| Crystal | System | Functional | Defect formation energy [eV] |
|---|---|---|---|
| SbInSeTe2 | neutral vacancy on the tellurium sublattice (next to 3 Sb) in a sheet, 35 atoms per supercell, pure elements as reference | PBEsol | 1.34 |